Simulation summary

We ran PBEsol ΔSCF on r2SCAN+rVV10 geometries on a surface Mg atom (bonded to 5 O, and to O of the adsorbate; level with the adsorbate-free surface's top heavy atom; one of 2 alike) beside intact adsorbed H2O2 on bare MgO(100) (coverage 0.71 per nm²) (remark: its calibration, in a metal, may not carry over) and found that its Mg 2p3/2 XPS peak position on a binding-energy scale zeroed at the adsorbate-free surface's vacuum level and calibrated with one measured line is 53.82 eV.